Computed values

Q: What does r2SCAN give for Na6Si2O7 in P2/c?
A: The shortest Na–neighbor distance in the first coordination shell is 2.220 Å and the largest Na–ligand distance in the first coordination shell is 2.515 Å.